First-principles data

- HfMnSb2 in P-3m1, transition: Curie: PBE linear response Curie-Weiss temperature by linear response 385 K, magnon bandwidth by linear response 107 meV